{"compound": "monoclinic wolframite scandium niobate", "method": "PBE", "remark": "doubtful: it includes the strain energy of another functional's geometry", "energy of formation [eV/atom]": -3.10}
{"compound": "TaWO4", "space_group": "Cmmm", "method": "PET-OMAD-S (machine-learned potential)", "volume [Å³/atom]": 11.3}
{"compound": "InGaAl4P6", "space_group": "Cm", "method": "PET-OMAD-S (machine-learned potential)", "bulk modulus [GPa]": 79}
{"compound": "ordered Cd0.5Zn1.5SO", "space_group": "Amm2", "method": "LDA", "energy of formation [eV/atom]": -1.11}
{"compound": "NiCuO4", "space_group": "Imma", "system": "(110) surface, 4.0 Å film", "method": "PBE", "net moment [μB/atom]": 0.18}
{"compound": "ordered Cd0.5Mg0.5S0.5Se0.5", "space_group": "P3m1", "system": "substitutional indium impurity at the cadmium site, 1 in 9", "method": "HSE06", "remark": "doubtful", "net spin moment of the cell [μB]": 1, "largest spin moment on one atom [μB]": 0.157}
{"compound": "Ge2Si", "space_group": "P3m1", "system": "neutral germanium vacancy (next to 1 Ge and 3 Si), 24-atom cell", "method": "r2SCAN", "mean outward shift of the defect site's first shell of neighbours [Å]": -0.612}
{"compound": "ZrSi2-type hafnium disilicide", "system": "(001) surface, 7.3 Å film", "method": "r2SCAN", "remark": "doubtful", "density of states within about 0.2 eV of the Fermi level [states/eV per atom]": 0.328}
{"compound": "fluorite-type CoSi2", "space_group": "Fm-3m", "system": "(111) surface, 9.3 Å film", "method": "LDA (VWN)", "density of states at the Fermi level [states/eV per atom]": 0.705}
{"compound": "Hg3STe2", "space_group": "P3m1", "system": "(11-20) surface, 8.9 Å film", "method": "PBEsol", "remark": "doubtful: the cells may differ in a second way, such as a distortion that only some of them made, so their differences needn't come from the stated change", "ionization energy [eV]": 5.07}
{"compound": "tungsten mononitride", "space_group": "P63/mmc", "system": "neutral tungsten vacancy (site 1 of 2), 32-atom cell, W-rich", "method": "PET-OMAD-S (machine-learned potential)", "defect formation energy [eV]": -1.07}
{"compound": "ZrMo3Te8", "space_group": "Pm", "system": "substitutional bismuth impurity at the tellurium site (site 3 of 8), 1 in 16", "method": "r2SCAN+D3(BJ)", "lattice constant a [Å]": 6.630, "lattice constant b [Å]": 3.519, "lattice constant c [Å]": 13.45, "mean distance from the doped site to its 3 nearest neighbours [Å]": 2.928, "change in volume per atom [%]": 0.480}